reaction SiH2Cl2* → SiH2Cl* + Cl* on Si-terminated IrSi(011) (axes b < a < c) precovered with 2.5 CH2CHCH2 per nm², 1.57 nm² cell by RPBE//rev-vdW-DF2 (remark: DFT didn't follow the whole path) => Ea,rev (from separately adsorbed products) 2.08 eV, transition-state energy relative to the gas-phase reactant 1.39 eV
the reaction HCHO* → HCO* + H* on Ru(0001) precovered with 1.9 (MeCp) per nm², 1.59 nm² cell by rev-vdW-DF2 (remark: this method missed its lab check on clean surfaces' barriers; an adsorbed state may be short-lived) => Ea,rev (from separately adsorbed products) 0.66 eV
SiH₂I₂* → SiH₂I* + I* on Cl-precovered, Si-terminated tetragonal MoSi₂(112) (8.1 Cl/nm²), 1.24 nm² cell by r2SCAN+rVV10//rev-vdW-DF2 (remark: the same calculation in rev-vdW-DF2 missed its lab check on clean surfaces' barriers; the surface itself rearranges; the layer rearranges into a higher form than its reference, and a lower one may exist; the layer rearranges into a lower form than its reference; the layer has a lower arrangement that the search missed; may include a further rebuilding of the surface; the barrier may be too low, as DFT didn't follow the whole path) => Ea,rev (from separately adsorbed products) 1.25 eV
reaction HI* → H* + I* on Mo(110) precovered with 2.3 acac per nm², 1.75 nm² cell, acac: acetylacetonate by rev-vdW-DF2 (remark: this method missed its lab check on clean surfaces' barriers; the layer rearranges into a higher form than its reference, and a lower one may exist; the layer has a lower arrangement that the search missed; the saddle is mainly another motion than the bond's breaking) => Ea,rev (from separately adsorbed products) 3.08 eV
the reaction BH3* + F* → BH2* + HF* on Rh(111) precovered with 11.9 F per nm², 1.01 nm² cell by optB88-vdW//rev-vdW-DF2 (remark: the same calculation in rev-vdW-DF2 missed its lab check on clean surfaces' barriers; an adsorbed state may be short-lived; only an estimate, as no saddle converged) => Ea,rev (from separately adsorbed products) 2.61 eV
the reaction SiH2I2* → SiHI2* + H* on Si-terminated NbSi2(10-12) precovered with 7.8 CH3 per nm², 1.53 nm² cell by optB88-vdW//rev-vdW-DF2 (remark: the same calculation in rev-vdW-DF2 missed its lab check on clean surfaces' barriers; the surface itself rearranges; the layer rearranges into a higher form than its reference, and a lower one may exist; an adsorbate has partly split; may include a further rebuilding of the surface) => Ea,rev (from separately adsorbed products) 1.46 eV
elementary step Si₃H₈* → SiH₃SiHSiH₃* + H* on the Si termination of Mo₃Si(110) at 8.9 nm⁻² Cl precoverage, 1.35 nm² cell by optB88-vdW//rev-vdW-DF2 (remark: the same calculation in rev-vdW-DF2 missed its lab check on clean surfaces' barriers; the layer rearranges into a higher form than its reference, and a lower one may exist; the saddle has no imaginary mode on a rigid slab; the barrier may be too low, as DFT didn't follow the whole path; the saddle is mainly another motion than the bond's breaking) => Ea,rev (from separately adsorbed products) 1.87 eV
dissociation of adsorbed HCHO into adsorbed CH₂ and O on PF₃-precovered Ir(111) (2.9 PF₃ per nm²), 1.03 nm² cell by r2SCAN+rVV10//rev-vdW-DF2 (remark: the same calculation in rev-vdW-DF2 missed its lab check on clean surfaces' barriers; an adsorbed state may be short-lived) => Ea,rev (from separately adsorbed products) 1.22 eV